Simulation summary

Pb₆SnS₃Se₄ in P1, point defect S_Pb⁰ (site 1 of 6), 28-atom supercell, referenced to the pure elements by HSE06 (remark: doubtful: it includes the strain energy of another functional's geometry) -> ΔEf 2.36 eV
AlB₃N₂P₂ in Cm, 2D slab, 2-layer stack by HSE06+D3 -> optical absorption of the free-standing film at λ = 589 nm 0.000 %, optical absorption of the free-standing film at λ = 193 nm 21.92 %
Ti₆N₂O (101̄0) in P3̄1m, film thickness 8.9 Å by PBEsol -> γ_surf 2.84 J/m²
intermetallic Ti₂TaSn (110) in P4/mmm, film thickness 4.8 Å by r²SCAN -> workfunction 4.63 eV
calcium gallium oxide (Ca₂Ga₂O₅) in Ima2, point defect Co_Ga (4-fold site), doped with 25% cobalt by PBEsol+U -> calculated maximum bandgap in the neighbourhood of the Fermi energy 1.601 eV, calculated E_gap (HOMO-LUMO) 1.601 eV
potassium sodium thorium oxide (K₂Na₂ThO₄) in C2/m, (001) facet, film thickness 14.2 Å by PBEsol -> E_vac − E_CBM 0.97 eV
intermetallic HfNb₂Al₂ in P4/mbm, point defect Hg_Al, substitution level 1/12 by PBEsol -> DOS within ~0.4 eV of EF 0.700 states/eV per atom
P₂S₇ in P1̄, point defect Cl_S (site 3 of 7), substitution level 1/28 by HSE06+D3 -> calculated maximum bandgap in the neighbourhood of the Fermi energy 1.957 eV, calculated E_gap (HOMO-LUMO) 1.957 eV, net spin magnetic moment per cell 1 μB, max. atomic spin moment ms 0.413 μB
Y4Sb3Bi in Pm-3m, Te substituting for Bi, 1 in 4 by PBEsol -> calculated E_gap (HOMO-LUMO) 0.000 eV
scandium indium aluminum nitride (ScIn₂AlN₄) in P2/m, point defect S_N (next to 2 Al, 3 In and 1 Sc), substitution level 1/16 by r²SCAN -> a 5.629 Å, lattice constant b 3.197 Å, lattice parameter c 5.672 Å, avg. dopant–NN distance (6 neighbors) 2.491 Å, volume change per atom 5.733 %
In₅AlAs₃Sb₃ in Pm, point defect V_In⁰ (site 2 of 5), 24-atom supercell, referenced to the pure elements by SCAN (remark: doubtful: it includes the strain energy of another functional's geometry) -> ΔEf 2.84 eV
Pt3Cu, (110) film, about 10 Å thick ({100} on the underlying cubic axes), with Ni for the outermost Pt by PBEsol -> DOS within ~0.2 eV of EF 1.528 states/eV per atom, spin polarization near the Fermi level -48.12 %, max. atomic spin moment ms 0.838 μB